First-principles data

ordered In0.6Ga0.2Al0.2P (Cm) | r2SCAN-L (remark: doubtful: it includes the strain energy of another functional's geometry) | ΔH_mix relative to Ga4AlP5 (Imm2) and In4AlP5 (Imm2): 8.160 meV per atom